Formula  System  Functional  Remark  Result
HCOOH adsorbed on α-cristobalite SiO₂(101) with 4.9 F per nm²  0.61 intact molecules per nm²  rev-vdW-DF2//r2SCAN+rVV10  not checked against measurements  energy of adsorption, negative when adsorption is favorable -0.37 eV
CH₃OH adspecies on the Al termination of CuAl₂(001) (theta phase)  -  RPBE//rev-vdW-DF2  the same calculation in rev-vdW-DF2 missed its lab check  Ead (negative = bound) -0.33 eV; E_f [CH₄(g)/H₂O(g)/H₂(g) reference] 0.95 eV
HfCl4 adsorbed on fluorinated bixbyite In2O3(111), with 3.4 bridging F per nm²  coverage 0.56 per nm², intact  RPA+rSE@PBEsol//r2SCAN+rVV10  not checked against measurements; a bond of the surface opens  energy of adsorption, negative when adsorption is favorable -2.72 eV
SiMe2Cl2 adsorbed on hydroxylated anatase TiO2(001), with 4.7 terminal OH per nm²  0.78 intact molecules per nm²  HSE06-D3//r2SCAN+rVV10  not checked against measurements; the real surface's reconstruction is left out  energy of adsorption, negative when adsorption is favorable -0.91 eV
acetic acid adsorbed on a free monolayer of MoS2, with one top S in 16 missing  0.72 intact molecules per nm²  r2SCAN+rVV10  not checked against measurements  energy of adsorption, negative when adsorption is favorable -0.41 eV
Ta(NtBu)(NEt2)3 adsorbed on bare Ge(100), with buckled dimers (p(2×2))  coverage 0.39 per nm², intact  HSE06-D3//r2SCAN+rVV10  the same calculation in r2SCAN+rVV10 missed its lab check  energy of adsorption, negative when adsorption is favorable -2.12 eV
CO adsorbate on Ir(211)  -  rev-vdW-DF2  this method missed its lab check  Ead (negative = bound) -2.45 eV; E_f [CH₄(g)/H₂O(g)/H₂(g) reference] 0.30 eV
AlCl₃ adsorbate on θ-TaN(0001) with 100% NH occupancy of the next N layer sites  1.12 intact molecules per nm²  vdW-DF2  not checked against measurements; an idealized termination; counts from the monomer, though the vapour can be largely dimers; a bond of the surface opens  energy of adsorption, negative when adsorption is favorable -1.43 eV
NO₂ adsorbed on hydroxylated α-Al₂O₃(0001) with 15.3 × 10¹⁴ bridging OH per cm²  0.73 intact molecules per nm²  RPBE-D3//r2SCAN+rVV10  not checked against measurements  energy of adsorption, negative when adsorption is favorable -0.34 eV
RuO₄ on the rutile SnO₂ (110) surface, bare  0.78 intact molecules per nm²  RPBE-D3//r2SCAN+rVV10  not checked against measurements; depends on the slab's thickness  energy of adsorption, negative when adsorption is favorable -0.82 eV
SiF4 adsorbed on Mo(321)  -  optB88-vdW//rev-vdW-DF2  the same calculation in rev-vdW-DF2 missed its lab check  Ead (negative = bound) -0.35 eV; E_f [HF(g)/SiH₄(g)/H₂(g) reference] -5.71 eV
Sn(NMe2)4 adsorbed on bare CoSi2(111), ending in a Si-Co-Si trilayer  coverage 0.91 per nm², intact  rev-vdW-DF2  not checked against measurements; partly dissociated, with a bond stretched by over 18%; at best metastable, as a reacted form is lower in r2SCAN+rVV10  energy of adsorption, negative when adsorption is favorable -3.92 eV